DFT results

[r2SCAN meta-GGA] cubic Li3Fe4Ir8Si in Pm-3m: magnetization M = 1.0 μB per atom
[r2SCAN meta-GGA] La2OTe2 in C2/m: shear modulus = 19 GPa, modulus of elasticity in tension = 49 GPa